{"compound": "WNi2Pt", "space_group": "I-4m2", "method": "r²SCAN", "states at Fermi level with spin-orbit coupling [per eV per atom]": 0.60, "cohesive energy with spin-orbit coupling [eV/atom]": 5.63}
{"compound": "Pt2AuAl", "space_group": "P4/mmm", "method": "r²SCAN", "states at Fermi level with spin-orbit coupling [per eV per atom]": 0.25}
{"compound": "NiTe2", "space_group": "P63mc", "method": "r2SCAN+rVV10", "states at Fermi level with spin-orbit coupling [per eV per atom]": 0.53}
{"compound": "Ba3Ag4Sn4", "space_group": "Immm", "method": "r²SCAN", "states at Fermi level with spin-orbit coupling [per eV per atom]": 0.47}
{"compound": "CoPdPt2", "space_group": "R-3m", "method": "r²SCAN", "states at Fermi level with spin-orbit coupling [per eV per atom]": 0.84}
{"compound": "Pd8Pt2In", "space_group": "C2/m", "method": "r²SCAN", "states at Fermi level with spin-orbit coupling [per eV per atom]": 1.20}
{"compound": "Pt8In", "space_group": "I4/mmm", "method": "r²SCAN", "states at Fermi level with spin-orbit coupling [per eV per atom]": 1.02}
{"compound": "Y2PtAg3", "space_group": "Pmm2", "method": "r²SCAN", "states at Fermi level with spin-orbit coupling [per eV per atom]": 0.63}